Computed values

Crystal & Case & Theory & Remark & CBM depth below vacuum [eV] \\
\hline
GaGe2SbS5 & sheet, on the lattice of ScGe2SbS5 & RPBE & doubtful & 4.83 \\